crystal; symmetry; method; shear modulus μ [GPa]; Young's modulus of elasticity [GPa]; Poisson coefficient; ρ [g/cm^3]; bulk modulus [GPa]; universal anisotropy; measured
trigonal TiTa₃Al₂C₂; P3m1; r²SCAN; 131; 320; 0.22; 9.81; 192; 0.08; -
monoclinic V₃CrAl; C2/m; r²SCAN; 67.0; 171; 0.28; 5.61; 128; 0.13; -
MgZn4S5; P3m1; r²SCAN; 30.8; 81.0; 0.32; 3.67; 73.5; 0.26; -
rhombohedral Bi₂GeSe₄; R3̄m; r²SCAN+rVV10; 24.2; 60.0; 0.24; 7.08; 35.8; 1.3; -
monoclinic La₄PtTeSe₂; P2/m; r²SCAN+rVV10; 30.1; 78.4; 0.30; 7.25; 66.2; 1.2; -
CaMg7; P-6m2; r²SCAN; 10.9; 29.6; 0.36; 1.76; 34.4; 4.9; -
rhombohedral Cs₄SrSn₃Se₉; R3; r²SCAN+rVV10; 11.0; 27.9; 0.27; 4.72; 20.1; 0.16; -
SrPt4ZnSb; R-3; r²SCAN; 45.7; 124; 0.36; 13.5; 147; 1.1; -
tetragonal RhIr₂Ga₃; P4/mmm; r²SCAN; 75.4; 204; 0.35; 14; 234; 0.00; -
tetragonal CaMg₄Ge₂; P4₂/mnm; r²SCAN; 33.4; 82.1; 0.23; 3.04; 50.2; 0.10; -
cubic copper(I) tetracyanoborate; P4̄3m; r²SCAN; 7.4; 21.3; 0.45; 1.90; 68.1; 0.97; density = 1.94 g/cm³ (experimental density, not X-ray)
orthorhombic Mg₃Ag₂Ga₂; Immm; r²SCAN; 27.6; 72.5; 0.32; 5.53; 63.2; 0.96; -